Simulation summary

According to r2SCAN+D4, VO(AsO4)·2H2O [Pc] has a net magnetic moment of 0.00 μB/atom. At the vdW-DF3-opt2 level, Bi2Se3 [P63mc] shows a net magnetic moment of 0.00 μB/atom. At the DFT-r2SCAN level, ZnGeN2 [P-62m] shows a net magnetic moment of 0.00 μB/atom. According to DFT-r2SCAN, TaBa3KO6 [R-3c] has a net magnetic moment of 0.00 μB/atom.